First-principles data

* tetragonal Cs1 Na1 Se1 [P4/nmm]: r2SCAN ΔHf -1.3 eV/atom
* Hg3Ga3S3Te2Se [P31m]: r2SCAN+D3(BJ) ΔHf -0.3 eV/atom
* monoclinic Os1 P4 Ru1 [P2/m]: LDA ΔHf -0.7 eV/atom
* orthorhombic Ba1 Cu4 Sb2 [Cmmm]: MACE-MPA-0 (machine-learned potential) ΔHf -0.3 eV/atom
* BeHgZnSe3 [Imm2]: PET-OMat-S (machine-learned potential) ΔHf -0.5 eV/atom
* monoclinic Mg5 S2 Te4 Zn1 [Cm]: r2SCAN+rVV10 ΔHf -1.1 eV/atom
* monoclinic Ac1 As3 N1 P1 Zn2 [Cm]: PBEsol ΔHf -0.4 eV/atom
* MgCu2SnSe4 [P-42m]: r2SCAN ΔHf -0.6 eV/atom
* tetragonal Ir1 Pt1 Sc1 Sn1 [I4̄m2]: PET-MAD-S 1.6 (machine-learned potential) ΔHf -0.8 eV/atom
* hexagonal B6 Mo2 Y1 [P6/mmm]: r2SCAN ΔHf -0.4 eV/atom
* tetragonal ordered Rb₀.₅Na₀.₅Br [P4/nmm]: BEEF-vdW ΔHf -1.8 eV/atom
* KMg2BO3Br2 [R32]: MS1 ΔHf -2.4 eV/atom